Compound  Case  Theory  Remark  Decadic logarithm of the reaction rate constant in cm³ per molecule per second at 100 °C in the high-pressure limit  Decadic logarithm of the reaction rate constant in cm³ per molecule per second at 200 °C in the high-pressure limit  Decadic logarithm of the reaction rate constant in cm³ per molecule per second at 300 °C in the high-pressure limit  Decadic logarithm of the reaction rate constant in cm³ per molecule per second at 400 °C in the high-pressure limit
vapor-phase conversion of Al(CH3)3 and OH into Al(CH2)(CH3)2 and H2O by an abstraction mechanism  -  transition-state theory with Eckart tunneling on CCSD(T)//ωB97X-D3(BJ)  this method's rates of abstraction were about tenfold off measurements; in ωB97M-V at 300 °C it's limited by collisions, so only an upper bound; overstated, as the saddle lies below the reactants; the pair may be trapped as a complex  -9.2  -9.2  -9.1  -9.1
the gas-phase oxygen transfer Ir(acac)(CO)2 + N2O → IrO(acac)(CO)2 + N2  acac: acetylacetonate  transition-state theory with Eckart tunneling on ωB97M-V//ωB97X-D3(BJ)  this method missed its lab check on rates  -38.0  -32.7  -29.2  -26.7
gas-phase insertion MoH2Cp2 + SiF2 → MoH(SiHF2)Cp2  -  transition-state theory with Eckart tunneling on PBE0-D3(BJ)//ωB97X-D3(BJ)  the same calculation in ωB97M-V missed its lab check on rates; part of the path wasn't followed, so the barrier may be higher; may be far slower at low pressure  -15.7  -15.5  -15.3  -15.1
gas-phase protolysis Rh(acac)3 + HI → Rh(acac)2I + Hacac  Hacac: acetylacetone (enol), acac: acetylacetonate  transition-state theory with Eckart tunneling on PW6B95-D3(BJ)//ωB97X-D3(BJ)  the same calculation in ωB97M-V missed its lab check on rates  -23.5  -21.4  -19.9  -18.9